Simulation summary

Tl3Cu3Ta2S8 (P1), cadmium at the copper position (CdCu) (site 2 of 2), 1 in every 6 substituted by vdW-DF-C09 => net spin moment of the cell 0.970 μB, largest spin moment on one atom 0.204 μB
Ag2H2OFI (P2_1), sulfur at the fluorine position (SF), 1 in every 4 substituted by HSE06 hybrid DFT => calculated gap between filled and empty levels 1.099 eV, net spin moment of the cell 1 μB, largest spin moment on one atom 0.367 μB
Mg5Sc4 (I4/mmm) by r2SCAN meta-GGA => volume 23.5 Å³ per atom
Cd2Zn3SSe4 (C2), (100) surface, 13.7 Å film by HISS => ionization potential 6.37 eV
Hf5ZrC3N3 (P3m1), neutral H interstitial, 36-atom cell, from the pure elements by r2SCAN+SOC (remark: doubtful: it includes the strain energy of another functional's geometry) => formation energy 1.26 eV
Ba3Y2MoO9 (P-3m1), neutral Ba vacancy (site 1 of 2), 30-atom cell, from the pure elements by vdW-DF-cx (remark: doubtful: it includes the strain energy of another functional's geometry) => formation energy 9.29 eV
Sr2ZrAlO6 (Fm-3m), Sn substituting for Zr, 1 in 4 by HSE06 hybrid DFT => density of states within about 0.4 eV of the Fermi level 0.372 states/eV per atom
WRuB4 (P-6m2), hafnium at the tungsten position (HfW), 1 in every 4 substituted by r2SCAN meta-GGA => lattice constant a 2.930 Å, lattice constant c 7.588 Å, mean distance from the doped site to its 8 nearest neighbours 2.364 Å, change in volume per atom 2.169 %
MgNi6Ge6(10-11) (P6/mmm), thickness t = 3.8 Å by HISS (remark: doubtful: it includes the strain energy of another functional's geometry) => surface energy 1.34 J/m²
MgCd4ZnTe6 (P3m1) by DFT (PBEsol) => elastic constant C13 27.62 GPa, elastic constant C33 73.25 GPa, elastic constant C44 11.69 GPa, Poisson's ratio (Hill average) 0.347
ordered Sn0.375Ge0.625Se0.125Te0.875 (P1), antimony at the tellurium position (SbTe) (site 2 of 7), 1 in every 14 substituted by PET-OMAD-S (machine-learned potential) => substitution energy 0.53 eV
Zr3N (R-3c), neutral vacancy on the zirconium sublattice (VZr), 32 atoms per supercell by r2SCAN+rVV10 => density of states within about 0.4 eV of the Fermi level 0.773 states/eV per atom
Ni2CuAl5(11-20) (R3m), thickness t = 4.2 Å by HSE06 hybrid DFT => calculated band gap 0.00 eV
Hf2Rh6C(111) (Fm-3m), thickness t = 4.6 Å by HSE06 hybrid DFT (remark: doubtful: it includes the strain energy of another functional's geometry) => surface energy 2.43 J/m²
Zr4PdAu (P4/mmm) by vdW-DF3-opt2 => density of states within about 0.2 eV of the Fermi level 0.559 states/eV per atom
Zr2Ta3C5 (I4/mmm) by MACE-MPA-0 (machine-learned potential) => shear modulus (Hill average) 211.1 GPa, Young's modulus (Hill average) 521.2 GPa, elastic constant C11 602.1 GPa, elastic constant C12 220.5 GPa, elastic constant C13 161.7 GPa, elastic constant C33 650.2 GPa
Cs2KInF4 (Cm) by r2SCAN meta-GGA => hole mass (harmonic mean over directions) 2.591 m_e, shear modulus (Hill average) 6.14 GPa, Young's modulus (Hill average) 16.68 GPa, energy of mixing from Cs3InF4 and K3InF4 in the R3m structure 26.77 meV/atom, Poisson's ratio (Hill average) 0.358, longitudinal speed of sound in a polycrystal 2.593 km/s
PbO (P212121), (001) surface, 13.0 Å film by HSE06 hybrid DFT => mean distance to the nearest neighbour 2.186 Å, distance between the film's outermost nuclei 10.86 Å, shortest distance between two atoms 2.128 Å
CuSn4 (P4/nbm), (101) surface, 4.3 Å film by HSEsol => calculated band gap 0.00 eV
LaRu2Ga3 (P6/mmm), germanium at the gallium position (GeGa), 1 in every 18 substituted by PET-MAD-S 1.6 (machine-learned potential) => substitution energy 0.12 eV
SrSnS2 (P21/m), (110) surface, 8.8 Å film by optB86b-vdW (remark: doubtful: it includes the strain energy of another functional's geometry) => surface energy 0.44 J/m²
ordered Rb0.5K2.5As (P3m1) by r2SCAN meta-GGA (remark: doubtful) => hole mass (harmonic mean over directions) 1.667 m_e
ordered In0.25Ga0.75Se0.75S0.25 (Pm) by PET-OMat-S+D3(BJ) (machine-learned potential) => lowest optical phonon at the zone centre (negative if imaginary) 19.00 cm⁻¹
Nb2Se3, antimony at the niobium position (SbNb) (site 1 of 2) in a sheet, 1 in every 14 substituted by DFT (PBEsol) => density of states within about 0.4 eV of the Fermi level 0.430 states/eV per atom